DFT results

the aqueous cleavage of the B-O bond of B(OH)2-OPO(OH)2 (a cluster model of borophosphosilicate glass) by F⁻, 3 further explicit waters, etchant at 1 mol/L, associative path by ωB97M-V/SMD//B3LYP-D4 (remark: this method missed its lab check) → free energy of the pre-reaction complex with respect to the isolated reactants at 25 °C -26.3 kJ/mol, ΔG at 25 °C from the separated reactants to the first transition state (B–F bond formation with hydrogen transfer) 0.6 kJ/mol, ΔG(INT) vs. separated reactants (adduct, 25 °C) -38.6 kJ/mol, ΔG‡(TS2) with respect to the separated reactants for B–O bond scission at 25 °C -5.8 kJ/mol, relative Gibbs energy of the post-reaction complex (25 °C, separated reactants as zero) -38.2 kJ/mol
H-transfer step from adsorbed CH2CH2CH2C to the Ru(0001) surface, CH2CH2CH2C* → CHCH2CH2C* + H* by RPBE//rev-vdW-DF2 (remark: not checked against measurements) → ΔE of reaction with adsorbates at infinite separation -0.16 eV
gas-phase dissociative electron attachment e⁻ + Mo(NtBu)2Cl → Mo(NtBu)2⁻ + Cl by PBE0-D3(BJ)//ωB97X-D3(BJ) (remark: not checked against measurements) → reaction threshold energy from thermochemistry at 0 K 3.44 eV
H-passivated Si(100)-2×1 surface with H–Si–Si–H dimers, ordered monolayer of the alkene C12H7F17 (Si-H* + R-CH=CH2 → Si-CH2CH2R*, R = 1H,1H,2H,2H-perfluorodecyl), molecules packed at 3.38 per nm², 2 to a cell by BEEF-vdW on rev-vdW-DF2 geometries (remark: this kind of calculation missed its lab check; such changes were mostly too negative) → ΔWF upon coating (vacuum-level offset, band bending not included) 0.67 eV
rock-salt YS (space group Fm-3m), (110) top surface, current in that plane and perpendicular to [1-10], single crystal with fully diffuse surfaces by r2SCAN + a Boltzmann size-effect model (remark: not checked against measurements; its bulk resistivity comes from a calculation that missed its lab check) → electrical resistivity at T = 295 K for a square cross-section interconnect line with 5 nm width 38.1 μΩ-cm, electrical resistivity at T = 295 K for a square cross-section interconnect line with 10 nm width 30.7 μΩ-cm, electrical resistivity at T = 295 K for a square cross-section interconnect line with 20 nm width 27.0 μΩ-cm
missing O atom at the (100) 180° domain wall of ferroelectric orthorhombic Hf0.5Zr0.5O2 (space group Pca2₁), tetragonal pattern preserved, polar layers aligned, layered cation ordering along c, charge state +2, defect at (0.25, 0.75, 0.25) in the nonpolar parent cell, 3-fold coordinated O site, one defect per 51 Å² of wall area by PBEsol on r2SCAN+rVV10 geometries (remark: not checked against measurements; the defect changes its form as the wall passes; a layer can be half reversed, so the wall's places are only nominal; the periodic cell distorts the wall's potential step; the wall slides freely from some places; the fixed cell favours places midway through a step; uncorrected for its images' field, which can attract the wall) → defect–domain-wall binding energy (positive = attractive) 0.701 eV
SiIOC(CH3)(CHC(CH3)(O))* → SiOC(CH3)(CHC(CH3)(O))* + I* on Co/Si-terminated CoSi(100) by harmonic transition-state theory on RPBE//rev-vdW-DF2 → lg(k_rev/s⁻¹) at 300 °C, site-normalised, unit coverages 7.9
a-SiO2 substrate with 4.1 OH per nm² after the Ru(PhEt)(Et-chd) precursor has reacted with a surface O-H group to give bound O-Ru(PhEt)(Et-chd·H), reaction Ru(PhEt)(Et-chd·H)* + H2 → RuH(PhEt)(Et-chd·H)* + H* (with that H on an atom that held the fragment), 1.45 nm² periodic slab model by r2SCAN+rVV10 (remark: not checked against measurements; a product has no bond to the surface, and might desorb; one patch of a glass that a learned potential made; other bonds change too; the precursor's own reaction is doubtful; the slab has a lower form) → reaction energy to the adsorbed products, relative to the separated reactants -0.38 eV